Calculated properties

bare Cu(111), surface Cu atom (bonded to 9 Cu, and to I of the adsorbate; level with the adsorbate-free surface's top heavy atom; one of 6 alike) beside reacted I2 (split into 2 × I (on Cu)), coverage 1.14 per nm²
functional: r2SCAN ΔSCF on r2SCAN+rVV10 geometries
remark: its lab check passed, but had no case like this; other products may be lower
copper 2p3/2 electron binding energy below the Fermi level after calibration against a single experimental peak: 932.70 eV
Cu 2p3/2 binding energy shift relative to the substrate peak: -0.10 eV
Cu 2p3/2 core-level shift excluding final-state screening, relative to the same line of the substrate: -0.23 eV
screening component of the substrate-referenced copper 2p3/2 binding-energy shift: 0.13 eV